DFT results

According to DFT (PBEsol), S2 Se2 Si1 Sn1 (space group C2) ((001) in-plane biaxial strain of +1.5%) has a theoretical smallest direct gap of 1.680 eV. At the GFN1-xTB (tight binding) level, ordered In₀.₅Ga₀.₅N (space group P3m1) (+1.5% [11̄00] uniaxial strain, lateral dimensions fixed) shows an energy relative to the unstrained cell of 1.454 meV/atom and a uniaxial stress, positive in tension of 2.016 GPa. At the PBE+D3(BJ) level, silicon(IV) oxide (SiO₂) (space group Cmce) ([010] axis strained uniaxially by +1%) shows a theoretical band gap of 6.24 eV. Experimentally, unstrained SiO2 (phase not stated) has a band gap of 9.0 eV (indirect). According to MACE-MPA-0 (machine-learned potential), Cu1 O6 Sb1 Zn3 (space group R3̄c) (remark: without LO-TO splitting) has a top optical phonon of 710 cm-1. According to rev-vdW-DF2, w-BN (space group P63mc) has a bulk modulus of 378 GPa. As measured, it has a bulk modulus of 400 GPa (wurtzite, 300 K). At the DFT (PBE) level, tetragonal barium iron arsenide (space group I4/mmm) (remark: doubtful) shows a density of states within about 0.2 eV of the Fermi level of 0.644 states/eV per atom. According to PET-OMat-S (machine-learned potential), Ruddlesden-Popper Sr₂MoO₄ has a volume of 14.9 Å³/atom. At the TPSS level, O8 Ti3 V1 (space group Cmmm) (+2.4% (001) biaxial strain, out-of-plane dimension fixed) shows a theoretical band gap of 0.00 eV.